DFT results

Task: estimate the HSE06-D3(BJ)//r2SCAN+rVV10 result for the reaction AlCH3(g) → AlCH3* (adsorption of a growth species) on clean (11-20) surface of AlN (1.07 nm² supercell) (remark: its k-points omit Γ, so the gap may be too wide).
Answer: computed gap of the thin slab with its surface states (before adsorption) 4.74 eV, highest occupied level of the slab (before adsorption, relative to vacuum) -6.54 eV, lowest unoccupied level of the slab (before adsorption, relative to vacuum) -1.80 eV, computed gap of the thin slab with its surface states (with the molecule adsorbed) 3.33 eV, highest occupied level of the slab (with the molecule adsorbed, relative to vacuum) -5.28 eV and lowest unoccupied level of the slab (with the molecule adsorbed, relative to vacuum) -1.94 eV

Task: estimate the RPBE result for cubic C (Fd-3m) (compressive loading in the [110] direction, uniaxial stress state).
Answer: true compressive stress at 0.8% compression 9.04 GPa, true compressive stress at 2% compression 23.5 GPa, true compressive stress at 4% compression 50.1 GPa, true compressive stress at 6% compression 79.9 GPa, true compressive stress at 8% compression 113.3 GPa and true compressive stress at 10% compression 150.4 GPa

Task: estimate the transition-state theory on ωB97M-V//r2SCAN+rVV10 result for the reaction N-H* + Ta(NtBu)(NMe2)3 → N-Ta(NtBu)(NMe2)2* + HNMe2 (Ta(NtBu)(NMe2)3 = (tert-butylimido)tris(dimethylamido)tantalum) on a-Si3N4 surface bearing 4.3 NH2 groups and 4.3 NH groups per nm² (lateral cell area 1.16 nm², under 10 Pa of gas) (remark: r2SCAN+rVV10 missed its lab check on sticking probabilities; crowded by its periodic images; its edge-sharing tetrahedra may be unusually reactive; one patch of a glass that a learned potential made; the slab has a lower form).
Answer: Arrhenius activation energy E_a with the adsorbed state as initial state, T = 250 °C 0.52 eV, log10 k_fwd (k_fwd in s⁻¹, adsorbed reactant) at 250 °C 6.1, log10(k_−1/s⁻¹) for the reverse step at 250 °C 5.2 and lg of the reactive collision probability at the surface at 250 °C -2.0

Q: What does B3LYP-D4/C-PCM give for the fourth transition state in the aqueous cleavage of the Y-O bond of YCl2(H2O)-OY(OH)2(H2O) (a cluster model of Y2O3) by H2O2 (keeping its O-O bond) (3 further explicit waters, etchant at 1 mol/L, a path on which the metal first binds the new group; at this point: Y-O breaks)?
A: The distance between the central Y and the leaving O is 3.231 Å and the imaginary frequency magnitude is 80 cm⁻¹.

Task: estimate the DFT-HSE06 result for an argon interstitial in 4H-SiC.
Answer: closest argon–carbon distance, charge state +2 1.73 Å, closest argon–carbon distance, charge state +1 2.01 Å and closest argon–silicon distance, charge state 0 2.02 Å

Task: estimate the RPBE//r2SCAN+rVV10 result for the reaction WF4* → WF3* + F* (further dissociation; following WF6 → WF5* + F* and then WF5* → WF4* + F*; the grafted W is bonded to four Mo of the surface) on clean Mo(110) (1.12 nm² surface cell) (remark: not checked against measurements).
Answer: activation barrier 0.73 eV and energy barrier of the reverse step 0.38 eV

Task: estimate the r2SCAN ΔSCF on r2SCAN+rVV10 geometries result for a C atom (in C4F5; bonded to 3 C) of reacted hexafluorobutadiene (split into C5H3F5 (with CH3 from the slab, with no bond to the surface) and F (on Si)) on amorphous SiO2 surface at a coverage of 4.1 Si-CH3 groups per nm² (surface coverage 0.69 nm⁻²) (remark: its lab check passed, but had no case like this; one small patch, and a learned potential made the glass; other products may be lower).
Answer: C 1s core ionization energy (relative to the vacuum level of the surface with no adsorbate, calibrated using one experimental peak) 291.45 eV

Q: What does DFT-r2SCAN give for an In atom (bonded to 6 O; 3.50 Å from the defect) at interstitial H (charge -1; as H on metal; nearest metals Zn at 1.6 Å, In at 1.9 Å, In at 2.9 Å, Zn at 3.1 Å and In at 3.5 Å) in amorphous In-Zn-O with In:Zn = 5:1 (remark: not checked against measurements; a learned potential made the glass; usually not the lowest form at this charge; without the cell's charged background, about 0.2 eV higher per unit of positive charge; with the core hole its sign may differ)?
A: The In 1s XPS binding energy shift (initial-state approximation) referenced to the mean of all In sites in the defect-free film is -0.09 eV and the initial-state In 1s core-level binding energy shift relative to the same atom in the defect-free structure is -0.19 eV.

Task: estimate the ωB97M-V//ωB97X-D3(BJ) result for the electron-capture-induced dissociation of vapor-phase Ga(SH) into SH and Ga⁻ (remark: not checked against measurements; an atom's spin-orbit lowering may be too small).
Answer: thermochemical threshold at 0 K 3.36 eV

Q: What does ωB97M-V//ωB97X-D3(BJ) give for the gas-phase DI process e⁻ + SnCl2(OH2) → 2e⁻ + SnCl2⁺ + H2O (remark: not checked against measurements)?
A: The thermochemical threshold at 0 K is 10.60 eV.

Task: estimate the harmonic transition-state theory on RPBE//rev-vdW-DF2 result for the elementary step CH3CHC* → CH2CHC* + H* at the Al/Sc-terminated (111) surface of Al3Sc.
Answer: log10 of the forward rate constant in s⁻¹ at 200 °C 3.4, log10 of the forward rate constant in s⁻¹ at 300 °C 4.9, log10 of the forward rate constant in s⁻¹ at 400 °C 6.0 and log10 of the reverse rate constant in s⁻¹ at 300 °C, per site at unit coverages 9.3

Q: What does transition-state theory on rev-vdW-DF2//r2SCAN+rVV10 give for the reaction O-H* + InMe3 → O-InMe2* + CH4 (InMe3 = trimethylindium) on amorphous Al2O3 surface with an OH density of 7.2 nm⁻² (lateral cell area 1.11 nm², under 10 Pa of gas) (remark: this method missed its lab check on sticking probabilities; one patch of a glass that a learned potential made; the slab has a lower form; with estimated vibrations)?
A: The log10(k_−1/s⁻¹) for the reverse step at 250 °C is -2.3 and the lg of the reactive collision probability at the surface at 250 °C is 0.0.

Task: estimate the r2SCAN+rVV10 result for the etch step *AlCl + *Cl → AlCl2(g) (the Al is an adatom, and takes Cl from the terrace) on RuAl(110) with 4.0 Cl per nm² on the terrace (1.00 nm² surface cell) (remark: r2SCAN+rVV10's magnetism here may be an artefact).
Answer: Al-Cl separation at the saddle point (bond formed in the reaction) 2.54 Å, aluminum-chlorine distance in the transition-state geometry, for the bond that breaks 2.76 Å, ruthenium-chlorine distance in the transition-state geometry, for the bond that breaks 3.14 Å and ω_imag at the TS, lower bound on its absolute value 109 cm⁻¹

Q: What does DFT-r2SCAN give for an O atom (bonded to 2 In and 1 Ga at 1.88 to 2.20 Å) in a-InGaZnO4 (cooling rate 3 K/ps) (quenched sample no. 4, free of defects) (remark: such values missed their lab check; a learned potential made the glass)?
A: The nuclear quadrupole coupling constant C_Q of ¹⁷O is 5.52 MHz and the electric field gradient asymmetry parameter is 0.44.

Task: estimate the DFT-HSE06 result for F on O's site in amorphous Ga-Zn oxide (Ga:Zn = 1:5) (at an O site originally bonded to Zn at 1.90 Å, Zn at 1.95 Å, Zn at 1.99 Å, Zn at 2.06 Å) (remark: a learned potential made the glass; not checked against measurements; one site in one model).
Answer: energy change on filling the oxygen vacancy from ½F2 (charge 0 before and +1 after, Fermi level at the conduction band edge, negative if favourable) -3.94 eV and energy change on filling the oxygen vacancy from ½F2 (charge +2 before and +1 after, Fermi level at the conduction band edge, negative if favourable) -4.56 eV

Task: estimate the scalar-relativistic r2SCAN result for an isolated pair of neutral Li and Bi atoms (lowest electronic state found, the interaction energy over the bare nuclei's repulsion) (remark: not checked against measurements).
Answer: interatomic screening function at 0.4 Å separation 0.0907, interatomic screening function at 0.45 Å separation 0.0743, interatomic screening function at 0.5 Å separation 0.0617 and interatomic screening function at 0.6 Å separation 0.0440

Task: estimate the optB88-vdW//rev-vdW-DF2 result for RhCp(CO)2 adsorbed on Rh(111) precovered with 1.9 (Cp) per nm² (surface cell area 1.57 nm²) (remark: the same calculation in rev-vdW-DF2 missed its lab check on clean surfaces).
Answer: surface binding energy of the adsorbate, E_b (negative if bound) -3.23 eV

Task: estimate the optB88-vdW//rev-vdW-DF2 result for CH3N(CH2)CCH2 adsorbed on Si-terminated NiSi2(111) (remark: the same calculation in rev-vdW-DF2 missed its lab check).
Answer: E_form (ref. CH4(g), NH3(g), H2(g)) 3.94 eV

Q: What does RPBE give for interstitial carbon at an asymmetric 64° grain boundary in hexagonal close-packed ruthenium, boundary planes (8 -9 1 12)/(3 2 -5 -18) (MLIP stability rank 89/106 (rank 1 most stable), solute coverage 0.8 atoms/nm²) (remark: not checked against measurements)?
A: The binding energy relative to the solute's most stable bulk Ru site, negative when bound is 0.37 eV.

Q: What does r2SCAN-D4//ωB97X-D3(BJ) give for gaseous Co(CO)2(NO)(CNMe) (name: dicarbonyl(methyl isocyanide)(nitrosyl)cobalt)?
A: The vertical ionization energy is 7.77 eV.

Q: What does HSE06 on r2SCAN geometries give for a Ga atom (bonded to 4 O; 3.82 Å from the defect) at an O vacancy holding one H (charge -1; as H on metal; the missing O was bonded to 1 In and 2 Zn; nearest metals Zn at 1.8 Å, In at 2.1 Å, Zn at 2.8 Å, Zn at 2.8 Å and Zn at 3.0 Å) in amorphous In-Ga-Zn oxide (In:Ga:Zn = 1:3:6) (remark: such values missed their lab check; a learned potential made the glass; it may ionize in a larger cell; metals trap two of the electrons, and in HSE06 such forms are almost never as stable as charge +1)?
A: The quadrupole interaction constant C_Q of the ⁷¹Ga nucleus is 26.2 MHz.

Q: What does r2SCAN+rVV10 with PBEsol's Born charges and ε∞ give for the Ruddlesden-Popper phase Sr3Ti2O7 ((001) film at -3% biaxial strain, space group Ccce, the ideal Ruddlesden-Popper cell's axes a ≤ b, single domain at 0 K and fixed strain) (remark: this method missed its lab check)?
A: The average static permittivity ⟨ε_s⟩ is 49.0, the out-of-plane ε(0) is 38.6, the ε_s along a is 54.2, the static permittivity in the b direction is 54.2 and the static k value in the c direction is 38.6.

Task: estimate the RPBE//rev-vdW-DF2 result for SiCl2F2 on Si-terminated TaSi2(10-12) (remark: the same calculation in rev-vdW-DF2 missed its lab check).
Answer: surface binding energy of the adsorbate, E_b (negative if bound) 0.18 eV and formation energy with HF(g), SiH4(g), HCl(g) and H2(g) as reference species -3.51 eV

Q: What does r2SCAN+rVV10//rev-vdW-DF2 give for Hf(CH3O)(MeCp)2(CH2) adsorbed on Si-terminated HfSi(210) (axes b < c < a) (remark: the same calculation in rev-vdW-DF2 missed its lab check)?
A: The formation energy (reference phases: Hf(s), CH4(g), H2O(g), H2(g)) is 10.62 eV.

Q: What does a collision-limit estimate on ωB97M(2)//PBE0-D3(BJ) with Lindemann falloff give for the gas-phase reaction SiCl3I → SiCl3 + I (remark: not checked against measurements)?
A: The log10 of the upper-bound first-order rate constant (s⁻¹) at 300 °C under 100 Pa of N2 is -12.1.

Task: estimate the rev-vdW-DF2 result for the dissociation step *Al(CH2CHCH2)I → *AlI + *CH2CHCH2 on the (110) facet of NiAl terminated by both Al and Ni (remark: this method puts whole depositions too far uphill).
Answer: reaction energy relative to isolated adsorbed species, without coadsorbate interactions 0.28 eV

Q: What does DFT-HSE06 give for a tantalum interstitial in Y3Al5O12 garnet (remark: a lower state may be missing; an unsure finite-size correction; this method missed its lab check on levels)?
A: The PL band width W(300 K) for electron capture by the +5 state is 0.74 eV.

Q: What does r2SCAN+rVV10 give for perovskite SrTiO3 with 1 Zn and 2 Nb both substituting for Ti per 4 formula units (stress-free P1 cell, most stable ordering found, pseudocubic frame with a ≤ b ≤ c) (remark: not checked against measurements)?
A: The a-axis length is 3.957 Å, the lattice constant b is 3.976 Å, the c-axis length is 3.985 Å, the volume per f.u. is 62.68 Å³, the average bond angle at the anions bridging octahedra is 164.6 degrees and the largest departure of a unit-cell angle from 90° is 0.2 degrees.

Task: estimate the LAK on r2SCAN geometries result for R3m InGaZnO4 with 11.1% of the Zn atoms replaced by Si (1.4×10²¹ cm⁻³) (Ga and Zn ordered into separate layers, periodic impurities in the neutral charge state, lattice vectors from r2SCAN before doping, SOC off) (remark: the same calculation in HSE06 missed its lab check).
Answer: Burstein–Moss shift ΔE_BM (undoped host, rigid bands, same electron concentration) 1.854 eV, optical effective mass of the undoped host in the rigid-band approximation at the same electron concentration 0.627 m_0 and bare plasma energy for the same number of electrons in the rigid bands of the undoped host 2.45 eV

Q: What does detailed balance with unit sticking on r2SCAN+rVV10//rev-vdW-DF2 give for Zn(N(CH3)2)(C2H5) adsorbed on W(110) (remark: the same calculation in rev-vdW-DF2 missed its lab check on binding energies; some starts fell apart, so it may be short-lived)?
A: The lg(k_des/s⁻¹) at T = 200 °C is -15.3, the lg(k_des/s⁻¹) at T = 300 °C is -9.6 and the lg(k_des/s⁻¹) at T = 400 °C is -5.5.

Task: estimate the PBEsol on rescaled r2SCAN geometries result for a free-standing (001) slab, 1.07 nm thick, of orthorhombic Si2 Ti1 (Fddd) (axes chosen so that a < b < c, 5-atomic-layer slab, ordered nitrogen overlayer on the upper surface, coverage 5.1 atoms nm⁻², 300 K, current in the [1-10] direction) (remark: not checked against measurements).
Answer: Sharvin conductance per unit width 4.53 G₀/nm, ballistic conductance per unit area 0.331 ×10¹⁵ S/m², specific ballistic conductance (G/A) divided by its bulk value 0.529 and conductivity relative to bulk at the same constant relaxation time 0.292

Q: What does HSE06 on r2SCAN geometries give for an O atom (neighbours Ga at 1.85 Å (which has 4 O), Zn at 1.91 Å (4 O), Ga at 1.92 Å (5 O); 2.63 Å from the defect) at an O vacancy (charge +1; the missing O was bonded to 3 Ga; nearest metals Ga at 1.9 Å, Ga at 2.1 Å, Ga at 2.4 Å, Ga at 2.8 Å and Zn at 3.1 Å) in amorphous Ga-Zn-O with Ga:Zn = 2:1 (remark: not checked against measurements; a learned potential made the glass; this form is never the stable one in HSE06)?
A: The ¹⁷O a_iso is -41.1 MHz, the principal value of A(¹⁷O) with the smallest magnitude is -28.3 MHz, the ¹⁷O hyperfine tensor eigenvalue of second-largest magnitude is -28.6 MHz and the principal ¹⁷O hyperfine coupling constant of largest magnitude is -66.4 MHz.